Simulation summary

Ti$_2$Al (10$\bar{1}$0) surface (P6$_3$/mmc), thickness t = 11.7 Å / hybrid DFT (HSE06) / density of states within about 0.2 eV of the Fermi level: 0.641 states/eV per atom
Fe$_3$SnGe, thin film exposing the (10$\bar{1}$1) face, thickness t ≈ 8 Å (ordered-cell indices), Co substitution at the outermost Fe sites / hybrid DFT (HSE06) / density of states within about 0.2 eV of the Fermi level: 0.306 states/eV per atom / spin polarisation near the Fermi level: -1.73 % / largest spin moment on one atom: 2.935 μB
Ti4MoC4 (I4/m), (001) surface, 4.3 Å film / r2SCAN+SOC / density of states within about 0.2 eV of the Fermi level: 0.244 states/eV per atom
Mg$_4$Au$_3$Cu (R$\bar{3}$m), neutral Cu monovacancy ($\mathrm{V_{Cu}}$), 32-atom supercell, referenced to the pure elements / hybrid DFT (HSE06) (remark: doubtful: it includes the strain energy of another functional's geometry) / formation energy: 0.1 eV